1. trigonal AgMoTeO6 (P-31c): r²SCAN shifted to the HSE06 gap static refractive index n(0) 2.52, electronic dielectric constant 6.34, refractive index at 589 nm 3.03, long-wavelength refractive-index anisotropy 0.534, birefringence Δn at 589 nm 1.492, lowest photon energy with direct absorption coefficient α_dir ≥ 1 μm⁻¹ 1.71 eV
2. monoclinic Sc8C2O (C2/m): DFT (r2SCAN) electric field gradient Vzz at C 0.39 ×10²¹ V/m², electric field gradient asymmetry η at the carbon nucleus 0.28, electric field gradient Vzz at O -1.62 ×10²¹ V/m², electric field gradient asymmetry η at the oxygen nucleus 0.33, magnitude of the O quadrupole coupling constant 1.00 MHz, frequency of the uppermost O NQR line 0.295 MHz
3. trigonal WMo2Se2S4 (P3m1): hybrid DFT (HSE06) computed Eg 0.98 eV
4. hexagonal HfZrAs (P-62m): DFT (r2SCAN) electric field gradient Vzz at Hf -2.31 ×10²¹ V/m², electric field gradient asymmetry η at the hafnium nucleus 0.34, magnitude of the Hf quadrupole coupling constant 188 MHz, frequency of the uppermost Hf NQR line 39.8 MHz, electric field gradient Vzz at Zr -5.14 ×10²¹ V/m², electric field gradient asymmetry η at the zirconium nucleus 0.44
5. monoclinic FeIr2Pt (P2/m): DFT (r2SCAN) ρλ product along the least favorable axis 14.1 ×10⁻¹⁶ Ω m²
6. InV6Se8 (P-1): DFT (r2SCAN) Curie-Weiss temperature θCW -346 K
7. monoclinic Pb2(CN2)Cl2 (C2/m): DFT (r2SCAN) effective mass of electrons 0.68 m0
8. tetragonal In2Ga9Al (P4/mmm): DFT (r2SCAN) volume-specific absorption cross-section σ_abs/V of a small sphere in H₂O (400–700 nm) 3.2 μm²/μm³, volume-specific absorption cross-section σ_abs/V of a small sphere in H₂O (700–1350 nm) 0.86 μm²/μm³
9. Sc4SnSiN (Cmcm): DFT (r2SCAN) total spin moment (SOC included) 0.75 μB per formula unit
10. orthorhombic Y2CuGe3 (Pmm2): DFT (r2SCAN) volume-specific absorption cross-section σ_abs/V of a small sphere in H₂O (400–700 nm) 15 μm²/μm³, volume-specific absorption cross-section σ_abs/V of a small sphere in H₂O (700–1350 nm) 5.0 μm²/μm³
11. tetragonal La2Zn3GaAl4 (P-4m2): DFT (r2SCAN) plasma frequency 3.70 eV, root mean square (RMS) electron velocity on the Fermi surface 6.65 ×10⁵ m/s, bulk resistivity × electron mean free path 27.2 ×10⁻¹⁶ Ω m², min. plasma freq. 2.41 eV, largest intraband plasma frequency 4.19 eV, product of bulk resistivity and mean free path (ρ0λ) along the optimal axis 22.4 ×10⁻¹⁶ Ω m²
12. monoclinic Li2NiO3 (C2/m): r²SCAN+U effective mass of electrons 1.90 m0